Calculated properties

PET-MAD, harmonic (on a structure that the potential relaxed and DFT didn't) gives hexagonal MgZr$_{2}$Zn$_{6}$ (P6/mmm) a lowest optical phonon at Γ (negative if imaginary) by a learned potential of 83 cm⁻¹, a highest phonon at Γ without the LO shift by a learned potential of 231 cm⁻¹, a lowest phonon among the waves that double the cell (negative if imaginary) by a learned potential of -57 cm⁻¹, a most imaginary phonon (negative, or 0 if there is none) by a learned potential of -57 cm⁻¹ and a top of the phonon spectrum by a learned potential of 271 cm⁻¹. a learned potential, harmonic, on a structure that the potential relaxed and DFT didn't predicts that Na4CoO4 (P-421c) has a lowest optical phonon at Γ (negative if imaginary) by a learned potential of 88 cm⁻¹, a highest phonon at Γ without the LO shift by a learned potential of 659 cm⁻¹, a lowest phonon among the waves that double the cell (negative if imaginary) by a learned potential of 19 cm⁻¹, a most imaginary phonon (negative, or 0 if there is none) by a learned potential of 0 cm⁻¹, a top of the phonon spectrum by a learned potential of 661 cm⁻¹ and a mean phonon frequency by a learned potential of 288 cm⁻¹. PET-MAD, harmonic (on a structure that the potential relaxed and DFT didn't) gives hexagonal SrAgAs (P6$_{3}$/mmc) (element: Sr) a lowest optical phonon at Γ (negative if imaginary) by a learned potential of 60 cm⁻¹, a highest phonon at Γ without the LO shift by a learned potential of 171 cm⁻¹, a lowest phonon among the waves that double the cell (negative if imaginary) by a learned potential of 41 cm⁻¹, a most imaginary phonon (negative, or 0 if there is none) by a learned potential of 0 cm⁻¹, a top of the phonon spectrum by a learned potential of 203 cm⁻¹ and a mean phonon frequency by a learned potential of 111 cm⁻¹. a learned potential, harmonic, on a structure that the potential relaxed and DFT didn't predicts that monoclinic FeVO$_{4}$ (Cc) has a lowest optical phonon at Γ (negative if imaginary) by a learned potential of 120 cm⁻¹, a highest phonon at Γ without the LO shift by a learned potential of 846 cm⁻¹, a lowest phonon among the waves that double the cell (negative if imaginary) by a learned potential of 91 cm⁻¹, a most imaginary phonon (negative, or 0 if there is none) by a learned potential of 0 cm⁻¹, a top of the phonon spectrum by a learned potential of 868 cm⁻¹ and a mean phonon frequency by a learned potential of 394 cm⁻¹. PET-MAD, harmonic, on a structure that the potential relaxed and DFT didn't predicts that tetragonal KNaAl$_{2}$S$_{4}$ (I-4) has a lowest optical phonon at Γ (negative if imaginary) by a learned potential of 79 cm⁻¹, a highest phonon at Γ without the LO shift by a learned potential of 456 cm⁻¹, a lowest phonon among the waves that double the cell (negative if imaginary) by a learned potential of -23 cm⁻¹, a most imaginary phonon (negative, or 0 if there is none) by a learned potential of -23 cm⁻¹ and a top of the phonon spectrum by a learned potential of 526 cm⁻¹. a learned potential, harmonic, on a structure that the potential relaxed and DFT didn't gives Ba4MnO5 (Pmmn) a lowest optical phonon at Γ (negative if imaginary) by a learned potential of 29 cm⁻¹, a highest phonon at Γ without the LO shift by a learned potential of 594 cm⁻¹, a lowest phonon among the waves that double the cell (negative if imaginary) by a learned potential of 15 cm⁻¹, a most imaginary phonon (negative, or 0 if there is none) by a learned potential of 0 cm⁻¹, a top of the phonon spectrum by a learned potential of 600 cm⁻¹ and a mean phonon frequency by a learned potential of 197 cm⁻¹. PET-MAD, harmonic (on a structure that the potential relaxed and DFT didn't) gives rhombohedral TlBa$_{2}$TeO$_{6}$ (R-3) a lowest optical phonon at Γ (negative if imaginary) by a learned potential of 43 cm⁻¹, a highest phonon at Γ without the LO shift by a learned potential of 610 cm⁻¹, a lowest phonon among the waves that double the cell (negative if imaginary) by a learned potential of -87 cm⁻¹, a most imaginary phonon (negative, or 0 if there is none) by a learned potential of -87 cm⁻¹ and a top of the phonon spectrum by a learned potential of 622 cm⁻¹. PET-OMat, harmonic, on a structure that the potential relaxed and DFT didn't gives orthorhombic InTaS$_{3}$I (Cmc2$_{1}$) a lowest optical phonon at Γ (negative if imaginary) by a learned potential of 4 cm⁻¹, a highest phonon at Γ without the LO shift by a learned potential of 396 cm⁻¹, a lowest phonon among the waves that double the cell (negative if imaginary) by a learned potential of 2 cm⁻¹, a most imaginary phonon (negative, or 0 if there is none) by a learned potential of 0 cm⁻¹, a top of the phonon spectrum by a learned potential of 396 cm⁻¹ and a mean phonon frequency by a learned potential of 179 cm⁻¹. a learned potential, harmonic, on a structure that the potential relaxed and DFT didn't predicts that tetragonal Tm$_{2}$Zr$_{2}$O$_{5}$Te$_{2}$ (I4/mmm) has a lowest optical phonon at Γ (negative if imaginary) by a learned potential of 30 cm⁻¹, a highest phonon at Γ without the LO shift by a learned potential of 829 cm⁻¹, a lowest phonon among the waves that double the cell (negative if imaginary) by a learned potential of -48 cm⁻¹, a most imaginary phonon (negative, or 0 if there is none) by a learned potential of -48 cm⁻¹ and a top of the phonon spectrum by a learned potential of 886 cm⁻¹. PET-MAD, harmonic (on a structure that the potential relaxed and DFT didn't) gives orthorhombic Rb$_{2}$Ba(O$_{2}$)$_{2}$ (Ibam) a lowest optical phonon at Γ (negative if imaginary) by a learned potential of 10 cm⁻¹, a highest phonon at Γ without the LO shift by a learned potential of 843 cm⁻¹, a lowest phonon among the waves that double the cell (negative if imaginary) by a learned potential of -12 cm⁻¹, a most imaginary phonon (negative, or 0 if there is none) by a learned potential of -12 cm⁻¹ and a top of the phonon spectrum by a learned potential of 846 cm⁻¹. PET-MAD, harmonic (on a structure that the potential relaxed and DFT didn't) predicts that hexagonal LuAcWO$_{6}$ (P6$_{3}$22) has a lowest optical phonon at Γ (negative if imaginary) by a learned potential of 61 cm⁻¹, a highest phonon at Γ without the LO shift by a learned potential of 771 cm⁻¹, a lowest phonon among the waves that double the cell (negative if imaginary) by a learned potential of 35 cm⁻¹, a most imaginary phonon (negative, or 0 if there is none) by a learned potential of 0 cm⁻¹, a top of the phonon spectrum by a learned potential of 775 cm⁻¹ and a mean phonon frequency by a learned potential of 325 cm⁻¹. a learned potential, harmonic, on a structure that the potential relaxed and DFT didn't predicts that Na2HgSnS4 (Pc) has a lowest optical phonon at Γ (negative if imaginary) by a learned potential of 32 cm⁻¹, a highest phonon at Γ without the LO shift by a learned potential of 378 cm⁻¹, a lowest phonon among the waves that double the cell (negative if imaginary) by a learned potential of -6 cm⁻¹ and a top of the phonon spectrum by a learned potential of 390 cm⁻¹. PET-MAD, harmonic, on a structure that the potential relaxed and DFT didn't gives orthorhombic Tl$_{5}$Zn$_{2}$F$_{13}$ (Cmmm) a lowest optical phonon at Γ (negative if imaginary) by a learned potential of 27 cm⁻¹, a highest phonon at Γ without the LO shift by a learned potential of 443 cm⁻¹, a lowest phonon among the waves that double the cell (negative if imaginary) by a learned potential of 13 cm⁻¹, a most imaginary phonon (negative, or 0 if there is none) by a learned potential of 0 cm⁻¹, a top of the phonon spectrum by a learned potential of 506 cm⁻¹ and a mean phonon frequency by a learned potential of 190 cm⁻¹. a learned potential, harmonic, on a structure that the potential relaxed and DFT didn't predicts that Ba3Nb4O12 (P4/mmm) has a lowest optical phonon at Γ (negative if imaginary) by a learned potential of -102 cm⁻¹, a highest phonon at Γ without the LO shift by a learned potential of 727 cm⁻¹, a lowest phonon among the waves that double the cell (negative if imaginary) by a learned potential of 26 cm⁻¹, a most imaginary phonon (negative, or 0 if there is none) by a learned potential of -102 cm⁻¹ and a top of the phonon spectrum by a learned potential of 828 cm⁻¹. PET-MAD, harmonic (on a structure that the potential relaxed and DFT didn't) predicts that rhombohedral BaCd(CO$_{3}$)$_{2}$ (R-3c) has a lowest optical phonon at Γ (negative if imaginary) by a learned potential of -49 cm⁻¹, a highest phonon at Γ without the LO shift by a learned potential of 1398 cm⁻¹, a lowest phonon among the waves that double the cell (negative if imaginary) by a learned potential of -46 cm⁻¹, a most imaginary phonon (negative, or 0 if there is none) by a learned potential of -49 cm⁻¹ and a top of the phonon spectrum by a learned potential of 1479 cm⁻¹. a learned potential, harmonic, on a structure that the potential relaxed and DFT didn't gives orthorhombic MnCrIr$_{2}$O$_{5}$F$_{3}$ (Pmn2$_{1}$) a lowest optical phonon at Γ (negative if imaginary) by a learned potential of 57 cm⁻¹, a highest phonon at Γ without the LO shift by a learned potential of 768 cm⁻¹, a lowest phonon among the waves that double the cell (negative if imaginary) by a learned potential of 21 cm⁻¹, a most imaginary phonon (negative, or 0 if there is none) by a learned potential of 0 cm⁻¹, a top of the phonon spectrum by a learned potential of 778 cm⁻¹ and a mean phonon frequency by a learned potential of 378 cm⁻¹. PET-OMat, harmonic, on a structure that the potential relaxed and DFT didn't predicts that monoclinic BaFeSi$_{2}$O$_{6}$ (C2/c) (element: Fe) has a lowest optical phonon at Γ (negative if imaginary) by a learned potential of 29 cm⁻¹, a highest phonon at Γ without the LO shift by a learned potential of 987 cm⁻¹, a lowest phonon among the waves that double the cell (negative if imaginary) by a learned potential of 21 cm⁻¹, a most imaginary phonon (negative, or 0 if there is none) by a learned potential of 0 cm⁻¹, a top of the phonon spectrum by a learned potential of 1085 cm⁻¹ and a mean phonon frequency by a learned potential of 416 cm⁻¹. PET-MAD, harmonic (on a structure that the potential relaxed and DFT didn't) predicts that monoclinic (H$_{3}$O)Cl$_{3}$·H$_{2}$O (Pc) has a lowest optical phonon at Γ (negative if imaginary) by a learned potential of 50 cm⁻¹, a highest phonon at Γ without the LO shift by a learned potential of 3729 cm⁻¹, a lowest phonon among the waves that double the cell (negative if imaginary) by a learned potential of 20 cm⁻¹ and a top of the phonon spectrum by a learned potential of 3731 cm⁻¹. PET-MAD, harmonic (on a structure that the potential relaxed and DFT didn't) predicts that monoclinic Na$_{2}$Zn$_{4}$O$_{5}$ (C2/m) has a lowest optical phonon at Γ (negative if imaginary) by a learned potential of 79 cm⁻¹, a highest phonon at Γ without the LO shift by a learned potential of 676 cm⁻¹, a lowest phonon among the waves that double the cell (negative if imaginary) by a learned potential of 48 cm⁻¹, a most imaginary phonon (negative, or 0 if there is none) by a learned potential of 0 cm⁻¹, a top of the phonon spectrum by a learned potential of 689 cm⁻¹ and a mean phonon frequency by a learned potential of 289 cm⁻¹. PET-MAD, harmonic (on a structure that the potential relaxed and DFT didn't) gives rhombohedral Sr$_{2}$Ac$_{6}$O$_{11}$ (R-3m) a lowest optical phonon at Γ (negative if imaginary) by a learned potential of 28 cm⁻¹, a highest phonon at Γ without the LO shift by a learned potential of 425 cm⁻¹, a lowest phonon among the waves that double the cell (negative if imaginary) by a learned potential of 14 cm⁻¹, a most imaginary phonon (negative, or 0 if there is none) by a learned potential of 0 cm⁻¹, a top of the phonon spectrum by a learned potential of 509 cm⁻¹ and a mean phonon frequency by a learned potential of 228 cm⁻¹. a learned potential, harmonic, on a structure that the potential relaxed and DFT didn't gives monoclinic Gd$_{2}$Be$_{2}$O$_{5}$ (C2/c) a lowest optical phonon at Γ (negative if imaginary) by a learned potential of -75 cm⁻¹, a highest phonon at Γ without the LO shift by a learned potential of 876 cm⁻¹, a lowest phonon among the waves that double the cell (negative if imaginary) by a learned potential of -84 cm⁻¹, a most imaginary phonon (negative, or 0 if there is none) by a learned potential of -84 cm⁻¹ and a top of the phonon spectrum by a learned potential of 924 cm⁻¹. a learned potential, harmonic, on a structure that the potential relaxed and DFT didn't gives Ba2RhTaSe6 (P-3m1) a lowest optical phonon at Γ (negative if imaginary) by a learned potential of 24 cm⁻¹, a highest phonon at Γ without the LO shift by a learned potential of 248 cm⁻¹, a lowest phonon among the waves that double the cell (negative if imaginary) by a learned potential of -26 cm⁻¹, a most imaginary phonon (negative, or 0 if there is none) by a learned potential of -26 cm⁻¹ and a top of the phonon spectrum by a learned potential of 255 cm⁻¹. PET-OMat, harmonic, on a structure that the potential relaxed and DFT didn't predicts that monoclinic Lu$_{2}$CuTiO$_{6}$ (P2$_{1}$/c) has a lowest optical phonon at Γ (negative if imaginary) by a learned potential of -89 cm⁻¹, a highest phonon at Γ without the LO shift by a learned potential of 697 cm⁻¹, a lowest phonon among the waves that double the cell (negative if imaginary) by a learned potential of -86 cm⁻¹, a most imaginary phonon (negative, or 0 if there is none) by a learned potential of -89 cm⁻¹ and a top of the phonon spectrum by a learned potential of 713 cm⁻¹. a learned potential, harmonic, on a structure that the potential relaxed and DFT didn't gives tetragonal K$_{2}$Li$_{3}$InTe$_{4}$ (P4$_{2}$/nnm) (element: K) a lowest optical phonon at Γ (negative if imaginary) by a learned potential of 17 cm⁻¹, a highest phonon at Γ without the LO shift by a learned potential of 358 cm⁻¹, a lowest phonon among the waves that double the cell (negative if imaginary) by a learned potential of 9 cm⁻¹, a most imaginary phonon (negative, or 0 if there is none) by a learned potential of 0 cm⁻¹, a top of the phonon spectrum by a learned potential of 359 cm⁻¹ and a mean phonon frequency by a learned potential of 151 cm⁻¹. a learned potential, harmonic, on a structure that the potential relaxed and DFT didn't predicts that trigonal RbGd$_{3}$O$_{4}$F$_{2}$ (P-3m1) has a lowest optical phonon at Γ (negative if imaginary) by a learned potential of 62 cm⁻¹, a highest phonon at Γ without the LO shift by a learned potential of 637 cm⁻¹, a lowest phonon among the waves that double the cell (negative if imaginary) by a learned potential of -63 cm⁻¹, a most imaginary phonon (negative, or 0 if there is none) by a learned potential of -83 cm⁻¹ and a top of the phonon spectrum by a learned potential of 639 cm⁻¹. PET-OMat, harmonic (on a structure that the potential relaxed and DFT didn't) predicts that rhombohedral Gd$_{2}$UO$_{4}$Se (R-3m) has a lowest optical phonon at Γ (negative if imaginary) by a learned potential of 80 cm⁻¹, a highest phonon at Γ without the LO shift by a learned potential of 461 cm⁻¹, a lowest phonon among the waves that double the cell (negative if imaginary) by a learned potential of 39 cm⁻¹, a most imaginary phonon (negative, or 0 if there is none) by a learned potential of 0 cm⁻¹, a top of the phonon spectrum by a learned potential of 488 cm⁻¹ and a mean phonon frequency by a learned potential of 241 cm⁻¹. a learned potential, harmonic, on a structure that the potential relaxed and DFT didn't gives Mg5CdS6 (P31m) a lowest optical phonon at Γ (negative if imaginary) by a learned potential of 75 cm⁻¹, a highest phonon at Γ without the LO shift by a learned potential of 358 cm⁻¹, a lowest phonon among the waves that double the cell (negative if imaginary) by a learned potential of 50 cm⁻¹, a most imaginary phonon (negative, or 0 if there is none) by a learned potential of 0 cm⁻¹, a top of the phonon spectrum by a learned potential of 435 cm⁻¹ and a mean phonon frequency by a learned potential of 241 cm⁻¹. a learned potential, harmonic, on a structure that the potential relaxed and DFT didn't gives hexagonal MnPO$_{3}$F (P6$_{3}$mc) a lowest optical phonon at Γ (negative if imaginary) by a learned potential of 111 cm⁻¹, a highest phonon at Γ without the LO shift by a learned potential of 1124 cm⁻¹, a lowest phonon among the waves that double the cell (negative if imaginary) by a learned potential of 81 cm⁻¹, a most imaginary phonon (negative, or 0 if there is none) by a learned potential of 0 cm⁻¹, a top of the phonon spectrum by a learned potential of 1253 cm⁻¹ and a mean phonon frequency by a learned potential of 464 cm⁻¹. a learned potential, harmonic, on a structure that the potential relaxed and DFT didn't predicts that cubic Li$_{4}$PbO$_{4}$ (P-43m) has a lowest optical phonon at Γ (negative if imaginary) by a learned potential of 193 cm⁻¹, a highest phonon at Γ without the LO shift by a learned potential of 682 cm⁻¹, a lowest phonon among the waves that double the cell (negative if imaginary) by a learned potential of 64 cm⁻¹, a most imaginary phonon (negative, or 0 if there is none) by a learned potential of 0 cm⁻¹, a top of the phonon spectrum by a learned potential of 742 cm⁻¹ and a mean phonon frequency by a learned potential of 407 cm⁻¹. a learned potential, harmonic, on a structure that the potential relaxed and DFT didn't predicts that monoclinic N$_{2}$S$_{3}$Cl$_{2}$ (P2$_{1}$) has a lowest optical phonon at Γ (negative if imaginary) by a learned potential of 49 cm⁻¹, a highest phonon at Γ without the LO shift by a learned potential of 1032 cm⁻¹, a lowest phonon among the waves that double the cell (negative if imaginary) by a learned potential of 20 cm⁻¹, a most imaginary phonon (negative, or 0 if there is none) by a learned potential of 0 cm⁻¹, a top of the phonon spectrum by a learned potential of 1033 cm⁻¹ and a mean phonon frequency by a learned potential of 338 cm⁻¹. a learned potential, harmonic, on a structure that the potential relaxed and DFT didn't predicts that orthorhombic Be$_{4}$SiN$_{4}$ (Pmm2) has a lowest optical phonon at Γ (negative if imaginary) by a learned potential of 315 cm⁻¹, a highest phonon at Γ without the LO shift by a learned potential of 1081 cm⁻¹, a lowest phonon among the waves that double the cell (negative if imaginary) by a learned potential of 191 cm⁻¹, a most imaginary phonon (negative, or 0 if there is none) by a learned potential of 0 cm⁻¹, a top of the phonon spectrum by a learned potential of 1176 cm⁻¹ and a mean phonon frequency by a learned potential of 650 cm⁻¹. PET-OMat, harmonic (on a structure that the potential relaxed and DFT didn't) gives orthorhombic BiCrO$_{3}$ (Cmcm) a lowest optical phonon at Γ (negative if imaginary) by a learned potential of 55 cm⁻¹, a highest phonon at Γ without the LO shift by a learned potential of 615 cm⁻¹, a lowest phonon among the waves that double the cell (negative if imaginary) by a learned potential of 25 cm⁻¹, a most imaginary phonon (negative, or 0 if there is none) by a learned potential of 0 cm⁻¹, a top of the phonon spectrum by a learned potential of 638 cm⁻¹ and a mean phonon frequency by a learned potential of 314 cm⁻¹.